First-principles data

pyrochlore Cd₂Ta₂O₇ / PBE / calculated largest energy gap near the Fermi level: 2.156 eV / calculated occupied-unoccupied gap: 2.156 eV [measured: band gap 3.35 eV]
CoNiCu (P3m1, trigonal), (112̄0) face, 4.9 Å film / PBEsol / surface energy σ: 2.5 J/m^2
Si6GeC5 (P31m), Bi substituting for Si (site 2 of 3), 5.56% Bi / r²SCAN / calculated largest energy gap near the Fermi level: 0.610 eV / calculated occupied-unoccupied gap: 0.000 eV
SnSi₂ (I4/mmm, tetragonal), (110) face, 9.4 Å film / vdW-DF-cx / workfunction: 4.3 eV